Calculated properties

Compound	Symmetry	Method	Result
FeOBr	Pmmn	r2SCAN+U+rVV10	stabilization energy of the most stable spin configuration found, collinear or not, relative to the trial's own configuration 5.0 meV per magnetic atom; noncollinear stabilization energy with the crystal structure held fixed 0.0 meV per magnetic atom; energy lowering from the most stable collinear to a non-collinear spin structure 0.0 meV per magnetic atom; energy gain of noncoplanar order over the lowest coplanar or collinear state 0.0 meV per magnetic atom; EFM − E_min (minimum over collinear and non-collinear orders) 112 meV per magnetic atom; magnetization allowing for noncollinear spins 0.00 T
Cu4FeGa3Rh2O11	P3m1, no. 156	r2SCAN+U	stabilization energy of the most stable spin configuration found, collinear or not, relative to the trial's own configuration 23.4 meV per magnetic atom; noncollinear stabilization energy with the crystal structure held fixed 27.9 meV per magnetic atom; angle between the nearest non-collinear spins 120 °; energy lowering from the most stable collinear to a non-collinear spin structure 23.4 meV per magnetic atom; energy gain of noncoplanar order over the lowest coplanar or collinear state 0.0 meV per magnetic atom; magnetization allowing for noncollinear spins 0.00 T
MnTcO3	R-3, no. 148	r2SCAN+U	stabilization energy of the most stable spin configuration found, collinear or not, relative to the trial's own configuration 0.0 meV per magnetic atom; noncollinear stabilization energy with the crystal structure held fixed 0.0 meV per magnetic atom; energy lowering from the most stable collinear to a non-collinear spin structure 0.0 meV per magnetic atom; energy gain of noncoplanar order over the lowest coplanar or collinear state 0.0 meV per magnetic atom; EFM − E_min (minimum over collinear and non-collinear orders) 174 meV per magnetic atom; magnetization allowing for noncollinear spins 0.41 T
Nb2V4O9	P3c1, no. 158	r2SCAN	stabilization energy of the most stable spin configuration found, collinear or not, relative to the trial's own configuration 0.0 meV per magnetic atom; noncollinear stabilization energy with the crystal structure held fixed 0.0 meV per magnetic atom; energy lowering from the most stable collinear to a non-collinear spin structure 0.0 meV per magnetic atom; energy gain of noncoplanar order over the lowest coplanar or collinear state 0.0 meV per magnetic atom; EFM − E_min (minimum over collinear and non-collinear orders) 234 meV per magnetic atom; magnetization allowing for noncollinear spins 0.00 T
Fe2AlIrO6	Pnnm, no. 58	r2SCAN	stabilization energy of the most stable spin configuration found, collinear or not, relative to the trial's own configuration 19.5 meV per magnetic atom; noncollinear stabilization energy with the crystal structure held fixed 7.7 meV per magnetic atom; angle between the nearest non-collinear spins 120 °; energy lowering from the most stable collinear to a non-collinear spin structure 19.5 meV per magnetic atom; energy gain of noncoplanar order over the lowest coplanar or collinear state 0.0 meV per magnetic atom; EFM − E_min (minimum over collinear and non-collinear orders) 363 meV per magnetic atom
La2Fe3O7	P21, no. 4	r2SCAN	stabilization energy of the most stable spin configuration found, collinear or not, relative to the trial's own configuration 45.6 meV per magnetic atom; noncollinear stabilization energy with the crystal structure held fixed 0.0 meV per magnetic atom; energy lowering from the most stable collinear to a non-collinear spin structure 0.0 meV per magnetic atom; energy gain of noncoplanar order over the lowest coplanar or collinear state 0.0 meV per magnetic atom; EFM − E_min (minimum over collinear and non-collinear orders) 179 meV per magnetic atom; magnetization allowing for noncollinear spins 0.00 T
spinel Cu2GeO4	I41/amd, no. 141	r2SCAN+U	stabilization energy of the most stable spin configuration found, collinear or not, relative to the trial's own configuration 0.0 meV per magnetic atom; noncollinear stabilization energy with the crystal structure held fixed 0.0 meV per magnetic atom; energy lowering from the most stable collinear to a non-collinear spin structure 0.0 meV per magnetic atom; energy gain of noncoplanar order over the lowest coplanar or collinear state 0.0 meV per magnetic atom; EFM − E_min (minimum over collinear and non-collinear orders) 13 meV per magnetic atom; magnetization allowing for noncollinear spins 0.00 T
Cu3FeGa2Rh2O9	P-6m2, no. 187	r2SCAN+U+rVV10	stabilization energy of the most stable spin configuration found, collinear or not, relative to the trial's own configuration 22.9 meV per magnetic atom; noncollinear stabilization energy with the crystal structure held fixed 27.6 meV per magnetic atom; angle between the nearest non-collinear spins 120 °; energy lowering from the most stable collinear to a non-collinear spin structure 22.9 meV per magnetic atom; energy gain of noncoplanar order over the lowest coplanar or collinear state 0.0 meV per magnetic atom; magnetization allowing for noncollinear spins 0.00 T
Fe3GaN4	I-42m, no. 121	r2SCAN	stabilization energy of the most stable spin configuration found, collinear or not, relative to the trial's own configuration 49.1 meV per magnetic atom; noncollinear stabilization energy with the crystal structure held fixed 68.9 meV per magnetic atom; angle between the nearest non-collinear spins 119 °; energy lowering from the most stable collinear to a non-collinear spin structure 48.8 meV per magnetic atom; energy gain of noncoplanar order over the lowest coplanar or collinear state 0.0 meV per magnetic atom; magnetization allowing for noncollinear spins 0.00 T
Fe4SI6	C2	r2SCAN+U+rVV10	stabilization energy of the most stable spin configuration found, collinear or not, relative to the trial's own configuration 0.0 meV per magnetic atom; noncollinear stabilization energy with the crystal structure held fixed 0.0 meV per magnetic atom; energy lowering from the most stable collinear to a non-collinear spin structure 0.0 meV per magnetic atom; energy gain of noncoplanar order over the lowest coplanar or collinear state 0.0 meV per magnetic atom; EFM − E_min (minimum over collinear and non-collinear orders) 39 meV per magnetic atom; magnetization allowing for noncollinear spins 0.00 T
RhMo3O12	P1, no. 1	r2SCAN+U	stabilization energy of the most stable spin configuration found, collinear or not, relative to the trial's own configuration 3.4 meV per magnetic atom; noncollinear stabilization energy with the crystal structure held fixed 0.0 meV per magnetic atom; energy lowering from the most stable collinear to a non-collinear spin structure 0.0 meV per magnetic atom; energy gain of noncoplanar order over the lowest coplanar or collinear state 0.0 meV per magnetic atom; EFM − E_min (minimum over collinear and non-collinear orders) 5 meV per magnetic atom; magnetization allowing for noncollinear spins 0.00 T
Mg9FeO10(OH)2	P3m1	r2SCAN+rVV10	stabilization energy of the most stable spin configuration found, collinear or not, relative to the trial's own configuration 6.6 meV per magnetic atom; noncollinear stabilization energy with the crystal structure held fixed 10.2 meV per magnetic atom; angle between the nearest non-collinear spins 120 °; energy lowering from the most stable collinear to a non-collinear spin structure 6.3 meV per magnetic atom; energy gain of noncoplanar order over the lowest coplanar or collinear state 0.0 meV per magnetic atom; EFM − E_min (minimum over collinear and non-collinear orders) 208 meV per magnetic atom
Th2W2O7	Fd-3m	r2SCAN+U	stabilization energy of the most stable spin configuration found, collinear or not, relative to the trial's own configuration 0.0 meV per magnetic atom; noncollinear stabilization energy with the crystal structure held fixed 0.0 meV per magnetic atom; energy lowering from the most stable collinear to a non-collinear spin structure 0.0 meV per magnetic atom; energy gain of noncoplanar order over the lowest coplanar or collinear state 0.0 meV per magnetic atom; EFM − E_min (minimum over collinear and non-collinear orders) 43 meV per magnetic atom; magnetization allowing for noncollinear spins 0.00 T
NbMoO4	Cmmm	r2SCAN+U	stabilization energy of the most stable spin configuration found, collinear or not, relative to the trial's own configuration 0.0 meV per magnetic atom; noncollinear stabilization energy with the crystal structure held fixed 0.0 meV per magnetic atom; energy lowering from the most stable collinear to a non-collinear spin structure 0.0 meV per magnetic atom; energy gain of noncoplanar order over the lowest coplanar or collinear state 0.0 meV per magnetic atom; EFM − E_min (minimum over collinear and non-collinear orders) 69 meV per magnetic atom; magnetization allowing for noncollinear spins 0.00 T
Fe3O(HPO4)2(OH)3	Cm	r2SCAN+U+rVV10	stabilization energy of the most stable spin configuration found, collinear or not, relative to the trial's own configuration 9.0 meV per magnetic atom; noncollinear stabilization energy with the crystal structure held fixed 8.0 meV per magnetic atom; angle between the nearest non-collinear spins 129 °; energy lowering from the most stable collinear to a non-collinear spin structure 9.0 meV per magnetic atom; energy gain of noncoplanar order over the lowest coplanar or collinear state 0.0 meV per magnetic atom; EFM − E_min (minimum over collinear and non-collinear orders) 125 meV per magnetic atom
MnPdF4	R-3, no. 148	r2SCAN+U	stabilization energy of the most stable spin configuration found, collinear or not, relative to the trial's own configuration 0.7 meV per magnetic atom; noncollinear stabilization energy with the crystal structure held fixed 0.5 meV per magnetic atom; energy lowering from the most stable collinear to a non-collinear spin structure 0.0 meV per magnetic atom; energy gain of noncoplanar order over the lowest coplanar or collinear state 0.0 meV per magnetic atom; EFM − E_min (minimum over collinear and non-collinear orders) 57 meV per magnetic atom; magnetization allowing for noncollinear spins 0.37 T
SrMn7O8	P3m1, no. 156	r2SCAN+U	stabilization energy of the most stable spin configuration found, collinear or not, relative to the trial's own configuration 1.7 meV per magnetic atom; noncollinear stabilization energy with the crystal structure held fixed 3.7 meV per magnetic atom; energy lowering from the most stable collinear to a non-collinear spin structure 1.7 meV per magnetic atom; energy gain of noncoplanar order over the lowest coplanar or collinear state 0.0 meV per magnetic atom; EFM − E_min (minimum over collinear and non-collinear orders) 111 meV per magnetic atom
MnFe6In3GaTiO18	P312, no. 149	r2SCAN+U	stabilization energy of the most stable spin configuration found, collinear or not, relative to the trial's own configuration 12.3 meV per magnetic atom; noncollinear stabilization energy with the crystal structure held fixed 14.7 meV per magnetic atom; energy lowering from the most stable collinear to a non-collinear spin structure 12.3 meV per magnetic atom; energy gain of noncoplanar order over the lowest coplanar or collinear state 0.0 meV per magnetic atom; EFM − E_min (minimum over collinear and non-collinear orders) 208 meV per magnetic atom
Bi2Fe3O7	P21, no. 4	r2SCAN+rVV10	stabilization energy of the most stable spin configuration found, collinear or not, relative to the trial's own configuration 0.0 meV per magnetic atom; noncollinear stabilization energy with the crystal structure held fixed 0.0 meV per magnetic atom; energy lowering from the most stable collinear to a non-collinear spin structure 0.0 meV per magnetic atom; energy gain of noncoplanar order over the lowest coplanar or collinear state 0.0 meV per magnetic atom; EFM − E_min (minimum over collinear and non-collinear orders) 185 meV per magnetic atom; magnetization allowing for noncollinear spins 0.00 T
Fe2O3	Cmc21	r2SCAN+U	stabilization energy of the most stable spin configuration found, collinear or not, relative to the trial's own configuration 11.9 meV per magnetic atom; noncollinear stabilization energy with the crystal structure held fixed 9.6 meV per magnetic atom; angle between the nearest non-collinear spins 108 °; energy lowering from the most stable collinear to a non-collinear spin structure 11.9 meV per magnetic atom; energy gain of noncoplanar order over the lowest coplanar or collinear state 0.0 meV per magnetic atom; EFM − E_min (minimum over collinear and non-collinear orders) 346 meV per magnetic atom
Li4MnTe3	P-3m1, no. 164	r2SCAN+rVV10	stabilization energy of the most stable spin configuration found, collinear or not, relative to the trial's own configuration 8.4 meV per magnetic atom; noncollinear stabilization energy with the crystal structure held fixed 7.0 meV per magnetic atom; angle between the nearest non-collinear spins 120 °; energy lowering from the most stable collinear to a non-collinear spin structure 6.6 meV per magnetic atom; energy gain of noncoplanar order over the lowest coplanar or collinear state 0.0 meV per magnetic atom; EFM − E_min (minimum over collinear and non-collinear orders) 68 meV per magnetic atom
Li4Mn3Sn2O9	P63cm, no. 185	r2SCAN+U	stabilization energy of the most stable spin configuration found, collinear or not, relative to the trial's own configuration 22.2 meV per magnetic atom; noncollinear stabilization energy with the crystal structure held fixed 25.3 meV per magnetic atom; angle between the nearest non-collinear spins 120 °; energy lowering from the most stable collinear to a non-collinear spin structure 19.9 meV per magnetic atom; energy gain of noncoplanar order over the lowest coplanar or collinear state 0.0 meV per magnetic atom; EFM − E_min (minimum over collinear and non-collinear orders) 207 meV per magnetic atom
Cu3FeRh4O9	P-6m2, no. 187	r2SCAN+U	stabilization energy of the most stable spin configuration found, collinear or not, relative to the trial's own configuration 26.8 meV per magnetic atom; noncollinear stabilization energy with the crystal structure held fixed 26.6 meV per magnetic atom; energy lowering from the most stable collinear to a non-collinear spin structure 22.9 meV per magnetic atom
YCu3GaTc3O12	R-3	r2SCAN+U	stabilization energy of the most stable spin configuration found, collinear or not, relative to the trial's own configuration 10.2 meV per magnetic atom; noncollinear stabilization energy with the crystal structure held fixed 7.3 meV per magnetic atom; angle between the nearest non-collinear spins 130 °; energy lowering from the most stable collinear to a non-collinear spin structure 10.2 meV per magnetic atom; energy gain of noncoplanar order over the lowest coplanar or collinear state 0.0 meV per magnetic atom; magnetization allowing for noncollinear spins 0.15 T